First-principles data

Within r2SCAN meta-GGA, tantalum substituted for silicon at the (114)[11̄0] symmetrical tilt grain boundary in C11b-structured WSi₂ (solute swapped for a Si atom 1.9 Å from the plane of the boundary, one per 0.82 nm² of boundary area) (remark: not checked against measurements) is found to have an E_seg vs. substitutional solute in bulk WSi₂ (E_seg < 0: segregation favored) of -0.75 eV.